Formula; Case; Method; Remark; Result
a-In-Zn-O (cation ratio In:Zn = 1:5); "O atom (bonded to 1 In and 3 Zn; 3.78 Å from the defect) at an O vacancy holding one H (charge +1; as H on metal; the missing O was bonded to 4 Zn; nearest metals Zn at 2.0 Å, Zn at 2.1 Å, Zn at 2.2 Å, Zn at 2.6 Å and Zn at 3.6 Å)"; LAK on r2SCAN geometries; "such values missed their lab check; a learned potential made the glass; includes a lasting rearrangement of the glass"; NQCC C_Q for ¹⁷O -2.13 MHz
Sc-doped rocksalt GaN with 16.7% of the cation sites substituted; no applied stress, one SQS realization with cell contents Ga40Sc8N48; r²SCAN; the same calculation in r2SCAN+rVV10 missed its lab check; ΔE vs. wurtzite (B4) 656.1 meV per formula unit